According to PBEsol, a neutral O interstitial in Zr3CN (space group R32) (cell size N_atoms = 30) has a maximum change in position of a host atom of 2.420 Å. According to PBE, a neutral Co vacancy in Co3Sn2S2 (space group R-3m) (28-atom cell) has a maximum change in position of a host atom of 0.223 Å. According to PBEsol, a neutral Ge self-interstitial in beta-germanium nitride (cell size N_atoms = 28) has a maximum change in position of a host atom of 0.055 Å. At the PBE level, a neutral H interstitial in ordered Ge0.1875Si0.8125 (space group Cm) (cell size N_atoms = 32) shows a maximum change in position of a host atom of 0.454 Å.